Al6AsP5 [P31m] / DFT (r2SCAN) (remark: doubtful: it includes the strain energy of another functional's geometry) / energy of mixing from AlP and AlAs in the P63mc structure: 2.091 meV/atom
barium hydride chloride (BaHCl), (100) slab, slab thickness of about 9 Å / PBE0@PBE / electron affinity: 0.6 eV
Sr2TiNbO6 [I4/m] / vdW-DF2 / density of states within about 0.4 eV of the Fermi level: 0.217 states/eV per atom
(010) CGeSi4 surface [Imm2], 7.2 Å thick / DFT-PBE / work function: 4.8 eV
RhO2 [P42/mnm], (100) surface, 11.2 Å film / DFT-PBEsol / work function: 6.4 eV
titania (TiO2), (001) slab, slab thickness of about 9 Å / DFT-PBE / electron affinity: 3.9 eV
CaCo2As2 [I4/mmm] / DFT (LDA) / net moment: 0.2 μB per atom
(010) SiGe2N4 surface [P21/m], 7.6 Å thick / DFT-PBEsol / ionization potential: 5.9 eV